Calculated properties

Task: estimate the rev-vdW-DF2 result for adsorbed CHC(CF3)O on Ir(111).
Answer: net Bader charge on the adsorbate -0.46 e, work function change on adsorption (one adsorbate per 1.03 nm²) 0.03 eV and highest harmonic wavenumber of the adsorbate 2991 cm-1

Q: What does rev-vdW-DF2 give for adsorbed Rh(CH2CHCCH2) on Rh(111)?
A: The net Bader charge on the adsorbate is -0.22 e, the work function change on adsorption (one adsorbate per 1.01 nm²) is -0.85 eV and the highest harmonic wavenumber of the adsorbate is 3034 cm-1.

Task: estimate the rev-vdW-DF2 result for Al(N(CH3)3) adsorbed on Ru(0001).
Answer: net Bader charge on the adsorbate 1.56 e, work function change on adsorption (one adsorbate per 1.02 nm²) -2.22 eV and highest harmonic wavenumber of the adsorbate 3038 cm-1

Q: What does r2SCAN+rVV10 give for HfCp2Me2 adsorbed on hydroxylated monoclinic ZrO2(-111), with 4.5 bridging OH per nm² (coverage 0.75 per nm², intact) (remark: a bond of the surface opens)?
A: The net Bader charge on the adsorbate is 0.05 e and the vacuum level shift on adsorption is -0.58 eV.

Q: What does rev-vdW-DF2 give for SiN/C54-TiSi2(111) (Si-terminated)?
A: The net Bader charge on the adsorbate is -1.40 e, the work function change on adsorption (one adsorbate per 1.36 nm²) is -0.01 eV and the highest harmonic wavenumber of the adsorbate is 681 cm-1.

Task: estimate the r2SCAN+rVV10 result for Mo(CO)6 on H-terminated diamond(100)-(2×1), one H per dimer atom (not dissociated, surface concentration 0.99E14 cm-2).
Answer: net Bader charge on the adsorbate -0.03 e and vacuum level shift on adsorption -0.03 eV

Q: What does rev-vdW-DF2 give for adsorbed NH2NH on Mo(110) with preadsorbed F at 10.7 atoms/nm² (simulation cell of 1.12 nm² in the surface plane) (remark: the layer has a lower arrangement that the search missed)?
A: The net Bader charge on the adsorbate is -0.32 e, the work function change on adsorption is -0.62 eV and the highest harmonic wavenumber of the adsorbate is 3347 cm-1.

Task: estimate the r2SCAN+rVV10 result for iPrOH adsorbed on Si0.5Ge0.5(100), with OH on each dimer's Si and H on its Ge, on alternate sides of the row (not dissociated, surface concentration 0.82E14 cm-2) (remark: one random arrangement of the alloy).
Answer: net Bader charge on the adsorbate 0.01 e and vacuum level shift on adsorption -0.19 eV

Q: What does rev-vdW-DF2 give for Mo(NH)I4 adsorbed on Mo/N-terminated β-Mo2N(001) (remark: a pose with a barely broken bond is lower; close to its periodic image, so may depend on the cell's size; some starts fell apart, so it may be short-lived)?
A: The net Bader charge on the adsorbate is -1.20 e, the work function change on adsorption (one adsorbate per 1.08 nm²) is 0.71 eV and the highest harmonic wavenumber of the adsorbate is 3365 cm-1.

Task: estimate the r2SCAN+rVV10 result for WCl6 adsorbed on α-quartz SiO2(0001) with 9.7 geminal silanols per nm² (coverage 0.70 per nm², intact).
Answer: net Bader charge on the adsorbate 0.00 e and vacuum level shift on adsorption -0.06 eV

Q: What does r2SCAN+rVV10 give for Mo(NMe2)4 adsorbed on bare Co(0001) (not dissociated, surface concentration 0.68E14 cm-2)?
A: The net Bader charge on the adsorbate is 0.00 e, the work function change on adsorption is -1.53 eV and the magnitude of the adsorbate's Hirshfeld spin moment is 0.29 μB.

Task: estimate the rev-vdW-DF2 result for CoCp(CO)2 adsorbed on Si-terminated CoSi2(111) precovered with 16.1 Si per nm² (simulation cell of 1.49 nm² in the surface plane).
Answer: net Bader charge on the adsorbate -0.40 e, work function change on adsorption -0.72 eV and highest harmonic wavenumber of the adsorbate 3160 cm-1